Sr$_{2}$SbH (P4/nmm), at 600 K by r2SCAN+rVV10 -> single-grain lattice thermal conductivity κ$_{l}$ (a axis, 100 nm grain) 1.8 W/(m K), intragranular κ$_{lat}$ along the b axis (grain size 100 nm) 1.8 W/(m K), lattice thermal conductivity κ$_{L}$ of an individual 100 nm crystallite along the c axis 1.2 W/(m K)
GdMoO$_{4}$F (P2$_{1}$/c), at 300 K by r2SCAN meta-GGA -> single-grain lattice thermal conductivity κ$_{l}$ (a axis, 100 nm grain) 1.6 W/(m K), intragranular κ$_{lat}$ along the b axis (grain size 100 nm) 1.4 W/(m K), lattice thermal conductivity κ$_{L}$ of an individual 100 nm crystallite along the c axis 1.9 W/(m K)
CaCoP2O7 (P-1), at 600 K by r2SCAN+U -> single-grain lattice thermal conductivity κ$_{l}$ (a axis, 100 nm grain) 1.3 W/(m K), intragranular κ$_{lat}$ along the b axis (grain size 100 nm) 1.4 W/(m K), lattice thermal conductivity κ$_{L}$ of an individual 100 nm crystallite along the c axis 1.6 W/(m K)
phenakite-type dilithium tetrafluoroberyllate, at 600 K by r2SCAN meta-GGA -> single-grain lattice thermal conductivity κ$_{l}$ (a axis, 100 nm grain) 1.8 W/(m K), intragranular κ$_{lat}$ along the b axis (grain size 100 nm) 1.8 W/(m K), lattice thermal conductivity κ$_{L}$ of an individual 100 nm crystallite along the c axis 2.2 W/(m K)